Calculated properties

crystal & space group & case & theory & remark & result \\
\hline
freestanding ZrO$_2$ membrane with (100) faces and 8 cation layers, derived from the polar oIII polymorph (Pca2_1) & - & polar axis: c, adsorbed H$_2$O: 2 per face, cell area: 26 Å² & r²SCAN on r²SCAN+rVV10 geometries & not checked against measurements; sensitive to the arrangement of H & absolute vacuum-level difference between the two surfaces 0.00 eV \\
diamond cubic Si & Fd-3m & vacancy of Si next to a vacancy of Si, charge +1, spin 1/2, about C2h symmetry, nucleus: Si with 3 Si at 2.36 to 2.44 Å, 3.7 Å from the atom with the most spin, mean of 4 alike & HSE06 & the ground state is unsure; not the lowest state that a search found & ∫(ρ↑ − ρ↓) dV over the atom's Voronoi cell 0.009 electrons; atomic s spin population ρ$_s$ (PAW sphere) 0.003 electrons; p-orbital spin population in the atom's PAW sphere -0.002 electrons; d-orbital spin population in the atom's PAW sphere 0.001 electrons \\